r²SCAN+rVV10 predicts that NiCuAg3 in Cm (at 8 GPa) has a N(E) within ~0.2 eV of EF of 0.387 states/eV per atom.